According to DFT-HSE06, the point defect Sc_Hf in monoclinic hafnium oxide (total magnetization (μB): 2 for q = +1, 1 for q = 0) (remark: the same atoms are lower as another defect; such energies were too low in their lab check) has a vertical luminescence energy for conduction-band electron capture, initial defect charge +1 of 4.28 eV.